Computed values

crystal  symmetry  case  theory  remark  result
vacuum-separated ZrO2 (100) slab containing 6 cation planes and constructed from the antipolar orthorhombic structure (space group Pbca)  -  2 O removed from each face of the 27 Å² slab cell with 2 F added for each one, indexed using cell edges of 10.1, 5.3 and 5.1 Å  r2SCAN+rVV10  not checked against measurements  cation interlayer distance d_1,2, counted from the surface and averaged over the two sides of the slab 2.557 Å; cation interlayer distance d_2,3, counted from the surface and averaged over the two sides of the slab 2.681 Å; cation interlayer distance d_3,4, counted from the surface and averaged over the two sides of the slab 2.365 Å
low-density a-InGaZnO4 (ρ = 5.24 g/cm³)  -  O atom (neighbours Ga at 1.78 Å (which has 2 O), Zn at 1.94 Å (4 O), Zn at 1.96 Å (4 O); 2.9 Å from the defect) at an O vacancy holding one H (charge 0; as H on metal; the missing O was bonded to 2 Ga and 1 Zn; nearest metals Ga at 1.7 Å, Ga at 1.8 Å, Zn at 3.1 Å, Zn at 3.4 Å and In at 3.8 Å)  DFT (r2SCAN)  not checked against measurements; a learned potential made the glass; this form is never the stable one in HSE06  ¹⁷O isotropic hyperfine coupling constant -27.3 MHz; ¹⁷O HFC tensor principal value of least magnitude -12.9 MHz; intermediate-magnitude ¹⁷O A-tensor principal component -13.3 MHz; ¹⁷O hyperfine principal value (largest in magnitude) -55.7 MHz
Ga2O3 in the amorphous state  -  Ga atom (neighbours O at 1.81, 1.83, 1.85 and 1.86 Å; nearest metal Ga at 3.02 Å; 4.39 Å from the defect) at an O vacancy (charge +1; the missing O was bonded to 3 Ga; nearest metals Ga at 1.7 Å, Ga at 2.0 Å, Ga at 2.3 Å, Ga at 3.1 Å and Ga at 3.6 Å)  DFT (r2SCAN)  a learned potential made the glass; this form is never the stable one in HSE06  atomic s spin population ρ_s in the PAW sphere 0.003 electrons; p-orbital spin population in the atom's PAW sphere 0.003 electrons; net spin of d character in the atom's projector augmented-wave sphere 0.001 electrons
o-Hf0.5Zr0.5O2 (Pca2₁, polar)  -  Hf16Zr16O64 SQS (one configuration), (111) film, in-plane strain -1% biaxial, single domain, long axis labelled 1, polarization axis labelled 3 with its sense taken from the fluorite parent  r2SCAN+rVV10  not checked against measurements  clamped-film piezoelectric coefficient d33,f along the film normal -2.58 pm/V
clean Co(0001)  -  ordered monolayer of the phosphonic acid C11H25O4P (R-PO(OH)2 → RPO3H* + ½ H2, R = 11-hydroxyundecyl), packing density 3.17 molecules/nm², 1 per supercell  r2SCAN+rVV10 on rev-vdW-DF2 geometries  this kind of calculation missed its lab check; such changes were mostly too negative  work-function modification Δϕ due to the coating -0.62 eV
IrAl  Pm-3m, cubic  V_Al–P complex  DFT (r2SCAN)  not checked against measurements; the real crystal is probably full of vacancies, unlike this ideal one; the small cell strains the interstitial, raising its energy  log10 of the vacancy concentration per host atom required to trap 50% of the P at 100 °C -60.6; log10 of the vacancy concentration per host atom required to trap 50% of the P at 400 °C -33.8; log10 of the vacancy concentration per host atom required to trap 50% of the P at 800 °C -21.4
the reaction CH3C(CH2)(CH3)N* → CH3C(CH2)CH3* + N* on Mo(321)  -  -  rev-vdW-DF2  -  breaking C-N bond distance at the TS 2.08 Å; magnitude of the TS imaginary frequency with the slab atoms held fixed 257 cm^-1; net Bader charge of the adsorbate at the transition state -1.40 e; ZPE correction to E_a,fwd -0.06 eV
Ga + Os system (two neutral atoms in free space)  -  lowest unrestricted SCF solution located  scalar-relativistic CCSD(T)  less sure, as one determinant describes the pair poorly; unlike r2SCAN's  difference between the numbers of majority- and minority-spin electrons at 1.4 Å 1
hydroxylated wz-ZnO(0001) (5.6 μ-OH nm⁻²)  -  surface Zn atom (bonded to 5 O; 1.1 Å below the adsorbate-free surface's top heavy atom; one of 2 alike) beside intact adsorbed MeOH, surface concentration Γ = 0.92 nm⁻²  PBEsol ΔSCF on r2SCAN+rVV10 geometries  the slab has an unscreened polarization field; the slab's own field lowers the top's lines by roughly 0.2 eV against the substrate's; its calibration, in a metal, may not carry over; a bond of the surface opens  Zn 2p3/2 XPS binding energy referred to the vacuum level of the surface before adsorption and calibrated to a single measured peak 1024.24 eV
La3Ni4Si4  Immm  r2SCAN structure, axes a < b < c  PBEsol + Boltzmann transport with a constant relaxation time  the same calculation in r2SCAN missed its lab check on Hall coefficients for a constant mean free path; a component's sign depends on the scattering that is assumed  low-field ordinary Hall constant at 295 K for a field applied along the a direction (positive if hole-like) 2.02 ×10⁻¹⁰ m³/C; low-field Hall coefficient R_0 for H ∥ b at T = 295 K 2.99 ×10⁻¹⁰ m³/C; low-field ordinary Hall coefficient R_H at 295 K for B ∥ c -1.27 ×10⁻¹⁰ m³/C; ordinary Hall coefficient R_0 in the weak-field limit at 295 K, averaged over directions (negative for electron-like carriers) 1.25 ×10⁻¹⁰ m³/C
amorphous Al2O3 with 7.2 OH per nm²  -  W(CO)6 adsorbed on a full inhibitor layer of (dimethylamino)trimethylsilane (bound by SiMe3(NMe2) + H* → SiC3H9* + C2H7N; 2.7 per nm²), 1.11 nm² cell, gas at 10 Pa  transition-state theory on ωB97M-V//r2SCAN+rVV10  not checked against measurements; one patch of a glass that a learned potential made; the slab has a lower form; with estimated vibrations  log₁₀ of the equilibrium fractional surface coverage of the undissociated molecule at 250 °C, reactions excluded -6.9
gas-phase dissociative ionization e⁻ + AlF3(thf) → AlF3 + THF⁺ + 2 e⁻  -  thf: tetrahydrofuran  PBE0-D3(BJ)//ωB97X-D3(BJ)  not checked against measurements  0 K thermochemical threshold energy 10.68 eV
otherwise H-terminated Si(001)-2×1  -  gain peak (mostly the antisymmetric Ge-H stretch of GeH3 bonded to Ge) in the infrared difference spectrum (after less before, reacting groups only, field normal to the surface, 20 cm-1 line width) of the step Ge2H6(g) → GeH3* + GeH3* (at neighbouring atoms of two dimers in one row (bare Ge and bare Ge)), 2.4 nm² surface cell  r2SCAN+rVV10  not checked against measurements; this method's intensities are noisy on Si and Ge, and weak ones by twofold or more; the product may have lower forms  IR intensity gain per cell, expressed as a single line of equal peak height 28 km/mol
α-quartz silicon(IV) oxide  -  S interstitial migration, path: the lowest for long-range travel along one line, charge 0  hybrid DFT (HSE06)  a rival form or path lies close; not checked against measurements  ΔP_min, lowest principal value of the transition-state elastic dipole tensor less the orientational average of the ground-state one (P > 0 for expansion) -5.0 eV; intermediate principal value of the saddle-point elastic dipole tensor relative to the orientation-averaged ground state (positive = expansive) -2.3 eV; largest eigenvalue of ΔP_ij = P_ij(saddle) − ⟨P_ij(ground state)⟩ averaged over orientations (positive for lattice expansion) 0.9 eV
Sn at the Σ11 (113)[1-10] symmetric tilt grain boundary in fcc Rh  -  one solute atom per 0.84 nm²  DFT-PBEsol  only its sign in r2SCAN was checked against measurements  Rice-Wang change in work of separation per solute atom, solute at its most stable site on either fracture surface (negative if embrittling) -1.43 eV
CH2NH_ads → CH2N_ads + H_ads on silicon-terminated TaSi2(10-12)  -  -  RPBE//rev-vdW-DF2  the surface itself rearranges  intrinsic activation energy of the surface step, from the adsorbed reactant 0.96 eV; E_TS relative to the gas-phase reactant -0.23 eV